First-principles data

Compound  Case  Theory  Remark  Result
low-density a-InGaZnO4 model with ρ = 5.53 g·cm⁻³  O atom (bonded to 1 In and 2 Zn; 3.65 Å from the defect) at an O vacancy holding one H (charge +1; as H on metal; the missing O was bonded to 2 In, 1 Ga and 1 Zn; nearest metals Ga at 1.8 Å, In at 2.2 Å, In at 2.6 Å, Zn at 3.6 Å and Zn at 3.7 Å)  r²SCAN  not checked against measurements; a learned potential made the glass; includes a lasting rearrangement of the glass; without the cell's charged background, about 0.2 eV higher per unit of positive charge; with the core hole its sign may differ  initial-state chemical shift of the O 1s binding energy from its mean in the defect-free film -0.26 eV; initial-state O 1s core-level binding energy shift relative to the same atom in the defect-free structure -0.31 eV
low quartz (SiO2)  phosphorus–nitrogen defect pair (P_Si–N_O), charge +1, spin 1/2, about C1 symmetry, nucleus: N with 1 P at 1.62 Å and 1 Si at 1.75 Å, part of the defect and with the most spin  PBEsol on HSE06 geometries  -  isotropic part of the nitrogen-14 hyperfine tensor 17.9 MHz; nitrogen-14 anisotropic hyperfine parameter (A∥ − a)/2 34.7 MHz; spin density integrated over the atom's Voronoi cell 0.741 electrons